First-principles data

According to PBE, TmMnCu12 in Fm-3c has an atomic volume of 13.8 Å³/atom.